Calculated properties

When a C dangling bond (backed by three C) near the interface of SiO2 on diamond(111) (0.8 Å into the diamond from interface 2, total charge 0, reaction: C• + H2 → C-H + H) is calculated with RPBE (remark: one path at one site in one model; not checked against measurements), the forward reaction barrier is 0.01 eV, the reverse activation energy is 0.17 eV and the ΔE$_{rxn}$ is -0.16 eV.

When a trivalent silicon defect bonded to three oxygen atoms near the interface of SiO$_2$ on the polar faces of 4H-SiC (4.6 Å into the amorphous SiO2 from interface 1, the Si face, (0001), of 4H-SiC against SiO2, total charge 0, reaction: Si• + H2 → Si-H + H) is calculated with LC-ωPBE (remark: one path at one site in one model; the same calculation in HSE06 missed its lab check), the forward reaction barrier is 0.52 eV, the reverse activation energy is 0.28 eV and the ΔE$_{rxn}$ is 0.25 eV.

We ran r2SCAN+rVV10 on regular network Hf-O bond near the interface of a-InGaZn$_4$O$_7$ with an a-HfO$_2$ overlayer (1.7 Å into the amorphous HfO2 from interface 2, total charge 0, reaction: among the atoms of Hf-O + HF, a step that breaks In-F, Zn-F, Hf-O, Hf-O and O-H and forms Zn-O, O-H, Hf-F and Hf-F) (remark: one path at one site in one model; a more direct path may be much lower; may include a change elsewhere in the stack; not checked against measurements) and found that its forward reaction barrier is 1.92 eV and its reverse activation energy is 0.95 eV.

When an O vacancy near the interface of amorphous HfO2 on amorphous In3GaZn2O8 (2.0 Å into the amorphous HfO2 from interface 1, total charge +1, reaction: H in the O vacancy → the vacancy + H on a nearby anion) is calculated with HISS (remark: one path at one site in one model; not checked against measurements), the forward reaction barrier is 2.17 eV.

When a near-interface Si dangling-bond defect (two Ge neighbors, one Si neighbor) in HfO$_2$/SiO$_2$/strained Si$_{0.75}$Ge$_{0.25}$(001) (lattice-matched in plane to Si) (0.6 Å into the Si0.75Ge0.25 from interface 4, the lower (001) face of Si0.75Ge0.25 against SiO2, total charge +1, reaction: Si-H + H on an anion → bare Si + H2) is calculated with hybrid DFT (HSE06) (remark: one path at one site in one model; an end point may not be fully relaxed; this method missed its lab check), the forward reaction barrier is 0.47 eV.

We ran hybrid DFT (HSE06) on an N-Si2Ga dangling bond near the polar Al$_{0.25}$Ga$_{0.75}$N/Si$_3$N$_4$ interfaces (1.1 Å into the amorphous Si3N4 from interface 1, the metal face, (0001), of Al0.25Ga0.75N against Si3N4, total charge 0, reaction: N• + H2 → N-H + H) (remark: one path at one site in one model; the released atom ends up bonded, not free; not checked against measurements) and found that its forward reaction barrier is 0.17 eV, its reverse activation energy is 2.03 eV and its ΔE$_{rxn}$ is -1.86 eV.

We ran DFT (r2SCAN) on regular network Al-O bond near the interface of a-In$_3$GaZn$_2$O$_8$ with an a-Al$_2$O$_3$ overlayer (0.0 Å into the amorphous Al2O3 from interface 1, total charge 0, reaction: among the atoms of Al-O + H2, a step that breaks In-O, In-O, Zn-O, O-Al, O-Al, Al-O and H-H and forms Ga-H, Ga-O, In-H, Zn-O, Zn-O, O-Al, O-H and Al-O) (remark: one path at one site in one model; a more direct path may be much lower; may include a change elsewhere in the stack; not checked against measurements) and found that its forward reaction barrier is 2.56 eV and its reverse activation energy is 2.18 eV.

When O vacancy close to the Ge(001)/GeO$_2$ interface (0.6 Å into the amorphous GeO2 from interface 1, total charge 0, reaction: Ge-Ge + HF → Ge-F + H-Ge) is calculated with r2SCAN+rVV10 (remark: one path at one site in one model; the bonds that change differ from those named; may include a change elsewhere in the stack; not checked against measurements), the forward reaction barrier is 0.96 eV.

We ran hybrid DFT (HSE06) on oxygen atom at a regular site near the amorphous Al$_2$O$_3$/amorphous InGa$_3$Zn$_2$O$_8$ interface (3.0 Å into the amorphous Al2O3 from interface 1, total charge +1, reaction: O-H → H on another O, sought towards the channel's middle) (remark: one path at one site in one model; not checked against measurements) and found that its forward reaction barrier is 0.66 eV, its reverse activation energy is 0.33 eV and its ΔE$_{rxn}$ is 0.33 eV.

When a threefold-coordinated As with a dangling bond, bonded to one As, one Ga and one In, near the interface of Al$_2$O$_3$ on the As-terminated In$_{0.5}$Ga$_{0.5}$As(001) surface (1.3 Å into the In0.5Ga0.5As from interface 1, the upper As-terminated (001) face of In0.5Ga0.5As against Al2O3, total charge 0, reaction: As• + H2O → As-OH + H) is calculated with LC-ωPBE (remark: one path at one site in one model; the released atom ends up bonded, not free; an end point may not be fully relaxed; may include a change elsewhere in the stack; more than one step, with one saddle converged; the path dips below its start; not checked against measurements), the forward reaction barrier is 2.36 eV.

When a regular silicon-silicon bond near the interface of SiO$_2$ on Si$_{0.75}$Ge$_{0.25}$(001) biaxially strained to match silicon (1.6 Å into the Si0.75Ge0.25 from interface 1, total charge 0, reaction: Si-Si + HCl → Si-Cl + H-Si) is calculated with HISS (remark: one path at one site in one model; more than one step, with one saddle converged; not checked against measurements), the forward reaction barrier is 1.65 eV and the reverse activation energy is 1.17 eV.

We ran HISS on a regular Al-O bond near the interface of amorphous Al2O3 on amorphous InGaZn4O7 (2.9 Å into the amorphous Al2O3 from interface 1, total charge 0, reaction: Al-O + H2O → Al-OH + H-O) (remark: one path at one site in one model; the bonds that change differ from those named; more than one step, with one saddle converged; not checked against measurements) and found that its forward reaction barrier is 1.23 eV and its reverse activation energy is 0.92 eV.

We ran HISS on a Si dangling bond (backed by three Si, a centre of the Pb family) near the interface of SiO2 on Si(110) (0.9 Å into the Si from interface 1, total charge 0, reaction: Si• + HCl → Si-Cl + H) (remark: one path at one site in one model; the released atom ends up bonded, not free; not checked against measurements) and found that its forward reaction barrier is 0.31 eV, its reverse activation energy is 1.30 eV and its ΔE$_{rxn}$ is -1.00 eV.

When threefold-coordinated Si atom bonded to two Si and one O, close to the interface of HfO$_2$/SiO$_2$ on Si(001) (0.5 Å into the Si from interface 4, the lower (001) face of Si against SiO2, total charge 0, reaction: Si-H + H2O → Si-OH + H2) is calculated with hybrid DFT (HSE06) (remark: one path at one site in one model; the molecule starts bonded to another atom; not checked against measurements), the forward reaction barrier is 2.41 eV.

We ran HISS on near-interface oxygen vacancy in a-SiO$_2$/a-InGaZnO$_4$ (6.4 Å into the amorphous InGaZnO4 from interface 1, total charge +1, reaction: H in the O vacancy → the vacancy + H on a nearby anion) (remark: one path at one site in one model; not checked against measurements) and found that its forward reaction barrier is 1.32 eV, its reverse activation energy is 1.11 eV and its ΔE$_{rxn}$ is 0.21 eV.

We ran r2SCAN+rVV10 on regular network Zn-O bond near the interface of a-InGaZnO$_4$ with an a-HfO$_2$ overlayer (0.4 Å into the amorphous HfO2 from interface 1, total charge 0, reaction: Zn-O + H2O → Zn-OH + H-O) (remark: one path at one site in one model; not checked against measurements) and found that its forward reaction barrier is 1.35 eV, its reverse activation energy is 1.49 eV and its ΔE$_{rxn}$ is -0.14 eV.

We ran hybrid DFT (HSE06) on regular network Al-O bond near the interface of a-Al$_2$O$_3$ with an a-ZrO$_2$ overlayer (1.0 Å into the amorphous Al2O3 from interface 1, total charge 0, reaction: Al-O + H2 → Al-H + H-O) (remark: one path at one site in one model; not checked against measurements) and found that its forward reaction barrier is 0.27 eV, its reverse activation energy is 0.37 eV and its ΔE$_{rxn}$ is -0.10 eV.

We ran hybrid DFT (HSE06) on a threefold-coordinated Ge with a dangling bond, bonded to two Ge and one Si, near the interface of SiO$_2$ on strain-relaxed Si$_{0.25}$Ge$_{0.75}$(001) (0.5 Å into the Si0.25Ge0.75 from interface 2, total charge +1, reaction: Ge-H + H in a bond of the channel → bare Ge + H2) (remark: one path at one site in one model; this method missed its lab check) and found that its forward reaction barrier is 1.42 eV, its reverse activation energy is 0.73 eV and its ΔE$_{rxn}$ is 0.69 eV.

We ran hybrid DFT (HSE06) on an N dangling bond (backed by two Si) near the interface of Si$_3$N$_4$ on Si(001) (3.3 Å into the amorphous Si3N4 from interface 1, total charge 0, reaction: N-H + H′2 → N-H′ + HH′) (remark: one path at one site in one model; not checked against measurements) and found that its forward reaction barrier is 2.99 eV, its reverse activation energy is 3.25 eV and its ΔE$_{rxn}$ is -0.26 eV.

We ran LC-ωPBE on threefold-coordinated Si atom bonded to two Si and one O, close to the Al$_2$O$_3$/Si(001) interface (0.6 Å into the Si from interface 1, the upper (001) face of Si against Al2O3, total charge 0, reaction: Si• + H2 → Si-H + H) (remark: one path at one site in one model; the released atom ends up bonded, not free; may include a change elsewhere in the stack; the same calculation in HSE06 missed its lab check) and found that its forward reaction barrier is 0.86 eV.

When a regular O site near the a-Al$_2$O$_3$/bixbyite In$_2$O$_3$(001) interface (3.0 Å into the amorphous Al2O3 from interface 1, total charge +1, reaction: O-H → H on another O, sought towards the channel's middle) is calculated with DFT (r2SCAN) (remark: one path at one site in one model; not checked against measurements), the forward reaction barrier is 0.31 eV, the reverse activation energy is 0.54 eV and the ΔE$_{rxn}$ is -0.23 eV.

When near-interface oxygen vacancy in a-Al$_2$O$_3$/a-InGaZnO$_4$ (5.1 Å into the amorphous Al2O3 from interface 1, total charge +2, reaction: H in the O vacancy + H on a nearby anion → the vacancy + H2) is calculated with HISS (remark: one path at one site in one model; not checked against measurements), the forward reaction barrier is 1.82 eV, the reverse activation energy is 0.53 eV and the ΔE$_{rxn}$ is 1.29 eV.

When an O vacancy near the interface of amorphous SiO2 on rutile SnO2(101) (0.3 Å into the rutile SnO2 from interface 1, total charge +1, reaction: H in the O vacancy → the vacancy + H on a nearby anion) is calculated with DFT (r2SCAN) (remark: one path at one site in one model; not checked against measurements), the forward reaction barrier is 0.92 eV, the reverse activation energy is 0.03 eV and the ΔE$_{rxn}$ is 0.89 eV.

We ran RPBE on O vacancy close to the Si(001)/Si$_4$O$_5$N$_2$ interface (0.3 Å into the amorphous Si4O5N2 from interface 1, total charge 0, reaction: Si-Si + HF → Si-F + H-Si) (remark: one path at one site in one model; the reactants have a lower arrangement; not checked against measurements) and found that its forward reaction barrier is 0.36 eV and its ΔE$_{rxn}$ is -1.95 eV.